Simulation summary

r2SCAN+rVV10 run on adsorbed SiCl4 on the hydroxylated (-111) surface of monoclinic ZrO2, with 4.5 bridging OH groups per nm², molecular adsorption, coverage 0.75 nm⁻² (remark: partly dissociated, with a bond stretched by over 18%; a bond of the surface opens) finished: shortest Cl-Zr bond length between adsorbate and surface = 2.67 Å, shortest Si-O bond length between adsorbate and surface = 1.75 Å, closest H···Cl hydrogen-bonding contact, surface O-H as donor = 2.05 Å, largest change in Si–Cl bond distance upon adsorption = 0.449 Å